Calculated properties

crystal	space group	method	remark	result
BiScCr2O6	R3	r2SCAN+U and HSE06	signs depend on the cell's orientation	d11 coefficient 0.6 pC/N; d14 coefficient -1.5 pC/N; d15 coefficient 0.0 pC/N; d22 coefficient 1.0 pC/N; d31 coefficient 0.9 pC/N; d33 coefficient -10.6 pC/N
monoclinic NiMnP2O7	C2	r2SCAN+U and HSE06	signs depend on the cell's orientation	d14 coefficient 5.6 pC/N; d16 coefficient 28.7 pC/N; d21 coefficient -0.6 pC/N; d22 coefficient 0.0 pC/N; d23 coefficient -0.5 pC/N; d25 coefficient 1.5 pC/N
wurtz-kesterite Ag2CdSnS4	-	r2SCAN+rVV10 and r2SCAN	signs depend on the cell's orientation	d11 coefficient 12.2 pC/N; d12 coefficient -7.3 pC/N; d13 coefficient -6.2 pC/N; d15 coefficient 2.0 pC/N; d24 coefficient -0.5 pC/N; d26 coefficient -20.7 pC/N
MgTiNi2Bi2	I-42d	r²SCAN	signs depend on the cell's orientation	d14 coefficient -5.3 pC/N; d36 coefficient -4.9 pC/N
tetragonal Cu2InBS4	I-4	r²SCAN	signs depend on the cell's orientation	d14 coefficient -5.5 pC/N; d15 coefficient -1.2 pC/N; d31 coefficient -1.7 pC/N; d36 coefficient -3.2 pC/N
monoclinic InAl2P3	Cc	r²SCAN	signs depend on the cell's orientation	d11 coefficient -0.2 pC/N; d12 coefficient 0.2 pC/N; d13 coefficient 0.1 pC/N; d15 coefficient -0.2 pC/N; d24 coefficient -0.4 pC/N; d26 coefficient 0.4 pC/N
Ag3FeF8	P1	PBEsol+U	signs depend on the cell's orientation	d31 coefficient -1.3 pC/N; d32 coefficient -0.3 pC/N; d33 coefficient 1.4 pC/N; d34 coefficient 1.9 pC/N; d35 coefficient -0.6 pC/N; d36 coefficient -1.7 pC/N
Ba3SrMg4F16	Cm	r²SCAN	signs depend on the cell's orientation	d31 coefficient 10.2 pC/N; d32 coefficient -1.2 pC/N; d33 coefficient -4.8 pC/N; d35 coefficient -4.2 pC/N
triclinic ZnGaAlTeSe3	P1	r2SCAN+rVV10 and r2SCAN	signs depend on the cell's orientation	d21 coefficient -0.1 pC/N; d22 coefficient -0.4 pC/N; d23 coefficient 0.5 pC/N; d24 coefficient 0.1 pC/N; d25 coefficient 2.0 pC/N; d26 coefficient -0.4 pC/N
tetragonal ordered ZnSn0.5Ge0.5P2	I-4	r²SCAN	signs depend on the cell's orientation	d14 coefficient 0.4 pC/N; d15 coefficient -0.2 pC/N; d31 coefficient -0.3 pC/N; d36 coefficient 0.8 pC/N
triclinic MgGa2TeSe3	P1	r2SCAN+rVV10 and r2SCAN	signs depend on the cell's orientation	d21 coefficient -0.1 pC/N; d22 coefficient -0.1 pC/N; d23 coefficient 0.2 pC/N; d24 coefficient 0.2 pC/N; d25 coefficient 3.4 pC/N; d26 coefficient -0.9 pC/N
Ag2HgGeS4	Pc	r²SCAN	signs depend on the cell's orientation	d31 coefficient 0.2 pC/N; d32 coefficient -0.7 pC/N; d33 coefficient 0.4 pC/N; d35 coefficient 15.5 pC/N
CuAu-ordered copper indium sulfide	-	r²SCAN	signs depend on the cell's orientation	d15 coefficient -9.2 pC/N; d31 coefficient -1.8 pC/N
monoclinic calcium chromate(V)	C2	r2SCAN+U and HSE06	signs depend on the cell's orientation	d34 coefficient 13.6 pC/N; d36 coefficient 1.0 pC/N
cubic TiFeIrAl	F-43m	r²SCAN	signs depend on the cell's orientation	d14 coefficient -4.7 pC/N
GeTa2O6	Cc	r²SCAN	signs depend on the cell's orientation	d11 coefficient 3.0 pC/N; d12 coefficient 0.0 pC/N; d13 coefficient 1.7 pC/N; d15 coefficient 4.8 pC/N; d24 coefficient 8.6 pC/N; d26 coefficient 0.6 pC/N
hexagonal KSnAs	P63mc	r2SCAN+rVV10 and r2SCAN	signs depend on the cell's orientation	d15 coefficient -9.3 pC/N; d31 coefficient -2.0 pC/N; d33 coefficient -0.3 pC/N
orthorhombic La3PSe6	Cmc21	r2SCAN+rVV10 and r2SCAN	signs depend on the cell's orientation	d15 coefficient -3.0 pC/N; d24 coefficient 0.6 pC/N; d31 coefficient -1.0 pC/N; d32 coefficient -2.4 pC/N; d33 coefficient 5.5 pC/N
tetragonal AgCd2GaSe4	I-42m	r2SCAN+rVV10 and r2SCAN	signs depend on the cell's orientation	d14 coefficient -11.6 pC/N; d36 coefficient -5.5 pC/N
Na2MgGeO4	Pc	r²SCAN	signs depend on the cell's orientation	d11 coefficient -14.9 pC/N; d12 coefficient 1.2 pC/N; d13 coefficient 10.8 pC/N; d15 coefficient 1.5 pC/N; d24 coefficient -0.9 pC/N; d26 coefficient 11.7 pC/N
Ti2Ru3Sb2	R3m	r²SCAN	signs depend on the cell's orientation	d15 coefficient 7.3 pC/N; d22 coefficient 5.3 pC/N; d31 coefficient 1.4 pC/N; d33 coefficient -3.6 pC/N
NaBaIrH6	F-43m	r²SCAN	signs depend on the cell's orientation	d14 coefficient -39.0 pC/N
orthorhombic Ca6Co(CN2)2N3	P21212	r2SCAN and PBEsol+U	signs depend on the cell's orientation	d14 coefficient -44.9 pC/N; d25 coefficient -2.1 pC/N; d36 coefficient -4.6 pC/N
MgZnTe2	P3m1	r2SCAN+rVV10 and r2SCAN	signs depend on the cell's orientation	d15 coefficient -5.6 pC/N; d22 coefficient 4.3 pC/N; d31 coefficient -1.1 pC/N; d33 coefficient 1.4 pC/N